DFT results

1. La2CoRh2Ni [C2/m, #12], [010] axis strained uniaxially by +0.8%: MACE-MPA-0 (machine-learned potential) (remark: without LO-TO splitting) highest Γ-point phonon frequency 207 cm-1
2. LaPtSi3 [I4mm], on the lattice of LaPtGe3: DFT-r2SCAN (remark: without LO-TO splitting) highest Γ-point phonon frequency 332 cm-1